At the r²SCAN+rVV10 level, Fm-3m Ac(111) on Fm-3m LiCl(100), fit 2 shows a shortest distance across of 3.23 Å and an interface dipole of 0.883 eV.
According to r²SCAN+rVV10, the cubic ScAs(100)/hexagonal ZnO(10-10) interface, coincidence cell 2 has a shortest distance across of 2.09 Å and an interface dipole of -0.173 eV.
At the r²SCAN+rVV10 level, the cubic TiN(100)/monoclinic Ni3Sn4(100) interface, coincidence cell 3 shows a shortest distance across of 1.83 Å and a contact potential of -1.64 eV.
At the r²SCAN+rVV10 level, the hexagonal LaGa2(10-11)/zinc-blende BN(110) interface shows a shortest distance across of 2.12 Å and an interface dipole of -0.774 eV.
At the r²SCAN+rVV10 level, P63/mmc Zr3Al3C5(0001) on P63mc ZnO(0001)B, fit 2 shows a shortest distance across of 1.80 Å and an interface dipole of -1.31 eV.
At the r²SCAN+rVV10 level, the cubic SrTiO3(110)/orthorhombic V2MoO8(010) interface shows a shortest distance across of 1.77 Å and an interface dipole of -1.19 eV.
At the r²SCAN+rVV10 level, the face-centered cubic Au(111)/tetragonal CuAlS2(101) interface shows a shortest distance across of 2.43 Å and an interface dipole of 0.191 eV.
At the r²SCAN+rVV10 level, R-3c AlF3(01-12) on I-42d SiO2(100), fit 2 shows a shortest distance across of 1.66 Å.
At the r²SCAN+rVV10 level, the fcc Ni(111)/cubic CdF2(111) interface shows a shortest distance across of 2.08 Å and an interface dipole of -0.152 eV.
According to r²SCAN+rVV10, the cubic ScSe(100)/cubic K2Se(111) interface has a shortest distance across of 2.81 Å and an interface dipole of 1.78 eV.
At the r²SCAN+rVV10 level, the cubic TiN(100)/SiO2(001) [P4_32_12] interface shows a shortest distance across of 1.92 Å.
According to r²SCAN+rVV10, the C15 PrPt2(111)/β-Li3Sb(111) interface has a shortest distance across of 2.44 Å and an interface dipole of 1.74 eV.
According to r²SCAN+rVV10, the cubic BaF2(110)/cubic C(110) interface, coincidence cell 2 has a shortest distance across of 2.95 Å.
At the r²SCAN+rVV10 level, I4/mmm TiAl3(001) on Fd-3m ZnRh2O4(100) shows a shortest distance across of 1.81 Å and an interface dipole of -0.690 eV.
According to r²SCAN+rVV10, the hexagonal MoP(0001)/4H SiC(0001)A interface, coincidence cell 3 has a shortest distance across of 2.26 Å and an interface dipole of 0.620 eV.
At the r²SCAN+rVV10 level, the hexagonal Zr(10-10)/orthorhombic MgGeN2(100) interface shows a shortest distance across of 2.02 Å and an interface dipole of 0.0522 eV.
According to r²SCAN+rVV10, the trigonal PtSe2(0001)/trigonal MgCl2(0001) interface has a shortest distance across of 3.77 Å and an interface dipole of 0.115 eV.
At the r²SCAN+rVV10 level, P63/mmc Ta2GaC(0001) on R-3 ZnSnF6(01-12) shows a shortest distance across of 1.92 Å and an interface dipole of -0.623 eV.
At the r²SCAN+rVV10 level, the orthorhombic Mo2C(010)/cubic C(110) interface, coincidence cell 2 shows a shortest distance across of 1.60 Å.
At the r²SCAN+rVV10 level, the face-centered cubic Al(111)/cubic ZnS(111)B interface, coincidence cell 3 shows a shortest distance across of 2.45 Å and an interface dipole of 0.0555 eV.
At the r²SCAN+rVV10 level, the orthorhombic Nb2B3(010)/rhombohedral KLaO2(0001) interface shows a shortest distance across of 3.87 Å and an interface dipole of 2.26 eV.
At the r²SCAN+rVV10 level, the face-centered cubic Pb(111)/orthorhombic AlGaN2(010) [wurtzite (10-10)] interface shows a shortest distance across of 2.46 Å and an interface dipole of -0.792 eV.
According to r²SCAN+rVV10, the AlB2-type YbSi2(11-20)/InSe(0001) [P6_3/mmc] interface has a shortest distance across of 3.07 Å and an interface dipole of -0.293 eV.
According to r²SCAN+rVV10, the hexagonal close-packed Os(10-10)/cubic GaSb(110) interface has a shortest distance across of 2.46 Å and an interface dipole of 1.07 eV.